Computed values

Crystal & Space group & System & Functional & Remark & Result \\
\hline
ferroelectric LiNbO3 & R3c & Gd on Nb's site & DD-RSH-CAM & - & minimum Gd–O interatomic distance in charge state +4 2.20 angstrom; displacement of Gd from the lattice site in charge state +4 0.33 angstrom; minimum Gd–O interatomic distance in charge state -2 2.18 angstrom; displacement of Gd from the lattice site in charge state -2 0.01 angstrom \\
stibnite Sb2S3 & Pnma & Mo on Sb's site, on the 4c site with 5 S neighbours at a mean 2.70 Å & DD-RSH-CAM & the carriers may be the host's own; a further charge may be stable & lowest stable defect charge state -2 e \\
HfSiO4 & I41/amd & La on Hf's site next to a vacancy of O, charge 0, spin 1/2, about Cs symmetry, nucleus: La with 7 O at 2.30 to 2.46 Å, part of the defect, 3.57 Å from the atom with the most spin & r²SCAN on HSE06 geometries & this charge is never the stable one & local spin population from Voronoi analysis 0.077 electrons \\
a-Ga-Zn-O (cation ratio Ga:Zn = 1:5) & - & O atom (bonded to 4 Zn at 1.91 to 2.08 Å), no defects, quench #3 & r²SCAN with semicore states & such values missed their lab check; a learned potential made the glass & ¹⁷O NMR quadrupolar coupling parameter C_Q -2.66 MHz \\
GaN (0001) surface, 2×2, Ga adatoms, otherwise adsorbate-free & - & reaction AsH3(g) → AsH2* + H* (dissociative adsorption; AsH2 goes to the Ga rest atom and H to the Ga adatom) at an adatom and the nearest rest atom (bare Ga and bare Ga), surface supercell of 1.05 nm² & r²SCAN+rVV10 & this method missed its lab check on barriers & energy barrier measured from the adsorbed state 0.56 eV; transition-state energy relative to the separated reactants -0.53 eV; backward reaction barrier 1.29 eV \\
SiH$_3$CH$_3$(ads) → CH$_3$(ads) + SiH$_3$(ads) on the Si-terminated (111) surface of CoSi$_2$ at a CH$_2$CHCH$_2$ precoverage of 6.3 nm⁻² & - & A = 1.12 nm² & RPBE//rev-vdW-DF2 & not checked against measurements; the surface itself rearranges; the layer rearranges into a higher form than its reference, and a lower one may exist; the search may have missed a lower arrangement of the layer & ΔE$_r$ (each adsorbed species calculated separately) 1.31 eV \\
reaction Hf(MeCp)(NH)* → Hf(NH)* + (MeCp)* on Hf/N-terminated HfN(100) & - & - & RPBE//rev-vdW-DF2 & close to its periodic image, so may depend on the cell's size & E$_a$ from the adsorbed reactant 2.23 eV \\
aqueous oxidation of the Si-Si bond of SiH-Si under the dimer of a nine-atom cage cut from Si(100) and capped with H (a cluster model of silicon) by peracetic acid & - & 1 M etchant plus 3 more explicit water molecules, one-step oxidation channel, not the lowest channel identified & ωB97M-V/SMD//B3LYP-D4 & this method missed its lab check & ΔG‡ at 25 °C (maximum rise in G from the reactants or any prior minimum) 112.8 kJ mol⁻¹ \\
bare Ir(111) & - & ordered monolayer of the phosphonic acid C6H6F9O3P (R-PO(OH)2 → RPO3H* + ½ H2, R = 1H,1H,2H,2H-perfluorohexyl), 2.62 molecules per nm², 1 per cell & rev-vdW-DF2 & not checked against measurements; a thicker slab probably binds a little more strongly & reaction energy per molecule relative to the uncoated surface and gas-phase molecules (negative = favorable) -1.53 eV; energy change per unit area on reaction of the gas with the uncoated surface (negative if energy is released) -4.0 eV/nm² \\
near-interface Si vacancy bearing 2 H atoms in the Si$_2$N$_2$O/Si(001) stack & - & 3.5 Å deep in Si, measured from interface 1 & r2SCAN & one site in one model; a nearby site is lower; a lower state of another sort isn't counted; a broken-symmetry spin state; not checked against measurements & E$_{bind}$(2 H) referenced to free atoms, positive for binding, q = -1 for both initial and final states 6.57 eV \\
5-coordinated surface site of GaF$_3$ (01$\bar{1}$2) & - & reaction GaH* + F* + H2(g) → GaH2* + HF(g) at a top Ga atom (originally bonded to 5 F), cell area 2.01 nm² & HSE06-D3(BJ)//r²SCAN+rVV10 & not checked against measurements; a state may be metastable & ΔE of ligand uptake 1.21 eV \\
perovskite polymorph of KTaO$_3$ & - & (111) film at +2% biaxial strain, space group Cm, pseudocubic axes a ≤ b ≤ c & LDA & not checked against measurements; functionals disagree on how polar it is & site-averaged Ta polar displacement δ$_a$ 0.006 angstrom; average b-axis polar displacement of tantalum atoms 0.006 angstrom; mean polar displacement Δ_Ta along c 0.011 angstrom \\